Simulation summary

formula  symmetry  system  functional  result
Ti6Al7  R-3m  Ga substituting for Al (6-fold site), 1 in 28  MACE-MPA-0 (machine-learned potential)  ΔE_sub 0.0 eV
NpTe  Fm-3m, cubic  (110)-oriented surface, 10.8 Å thick layer  r²SCAN  DOS near E_F (about ±0.2 eV) 0.743 states/eV per atom; maximum atom-resolved spin moment 4.321 μ_B